| crystal | space group | system | theory | E_vac − EF [eV] |
|---|---|---|---|---|
| 2H-niobium(IV) telluride | P63/mmc | (0001) slab | r2SCAN+rVV10 | 5.18 |